Computed values

Sc2CF2 [P-3m1, trigonal] | PBEsol | Hill shear modulus 43.03 GPa | E_Hill 101.0 GPa | C11 255.7 GPa | C12 61.69 GPa | C13 22.68 GPa
KLi2P [R3m, rhombohedral] | PBEsol | lowest zone-center optical phonon frequency (negative if imaginary) 69.21 cm⁻¹
Ti3Mo2Ge3C8 [P3m1, trigonal], at the lattice parameters of Ti3Mo2Si3C8 | PET-OMAD-S (machine-learned potential) | lowest zone-center optical phonon frequency (negative if imaginary) 30.90 cm⁻¹
1T-NbTe2 [P-3m1], at 1 GPa | r2SCAN+D3(BJ) | DOS within ~0.2 eV of EF 0.620 states/eV per atom | average electron speed at the Fermi level 4.641 10⁵ m/s
Ti3Se2S4 [C2/m, monoclinic] | vdW-DF3-opt2 | enthalpy of formation -1.38 eV per atom
MoAu8 [I4/mmm, tetragonal] | r2SCAN (remark: doubtful: two programs disagree under PBEsol) | mean NN distance 2.879 Å | c-axis length 4.188 Å
CoPd3Ni4 [P4/mmm] | WC | total magnetic moment per atom 0.69 μB/atom
NbZr2TiN4 [Pmm2, orthorhombic] | PBEsol | Debye temperature (elastic) 680.4 K
Ba3Y [Cmmm, orthorhombic] | HSE06 | theoretical band gap 0.00 eV
RbVCl6 [C2/m, monoclinic] | r2SCAN (remark: without LO-TO splitting) | highest phonon wavenumber at q = 0 (without LO–TO splitting) 348 cm⁻¹
ZnSnTeO6 [P312, trigonal] | r2SCAN (remark: doubtful: two programs disagree under PBEsol) | extraordinary minus ordinary refractive index -0.152
HfZrCSb [P63mc, hexagonal] | PET-OMat-S (machine-learned potential) | enthalpy of formation -0.81 eV per atom
HfTiNi2W2 [Imm2, orthorhombic] | PET-OMat-S (machine-learned potential) | mean atomic volume 15.6 Å³/atom
Hf2SnSSe5 [P3m1, trigonal], +2.4% uniaxial deformation along [11-20], cell otherwise fixed | rVV10 | lowest zone-center optical phonon frequency (negative if imaginary) 16.33 cm⁻¹
Cu4SnSiS6 [Cm, monoclinic] | HSE06 | shortest center-to-vertex distance in the Sn coordination polyhedron 2.357 Å | longest Sn bond length in the first coordination shell 2.512 Å
Pt7Ni2 [P-31m, trigonal] | HSE06 | theoretical band gap 0.00 eV
Sr3Sc2O6 [I4/mmm, tetragonal], (001) biaxial strain, ε = -1.2% | r2SCAN | theoretical minimum direct band gap 2.973 eV
Hf2ZrVN4 [P-6m2, hexagonal] | r2SCAN | mean atomic volume 11.0 Å³/atom
Ca6HfO8 [Fm-3m, cubic] | HSE06 (remark: without LO-TO splitting) | highest phonon wavenumber at q = 0 (without LO–TO splitting) 625 cm⁻¹
TiTa2Al4 [I4/mmm] | PBEsol | K0 138 GPa
K2C4N4IBr [C2/m, monoclinic] | r2SCAN | average electron effective mass 1.42 m_e
Nb7Au [P4/mmm, tetragonal], at 8 GPa | PBEsol | DOS within ~0.2 eV of EF 0.854 states/eV per atom
A15 Nb3Sn [Pm-3n, cubic], -0.8% uniaxial deformation along [001] | WC | DOS within ~0.2 eV of EF 1.403 states/eV per atom
Sr3MgO [Pm-3m, cubic] | LDA | DOS within ~0.4 eV of EF 0.727 states/eV per atom | frequency of the highest optical mode at Γ in the computed cell 204.4 cm⁻¹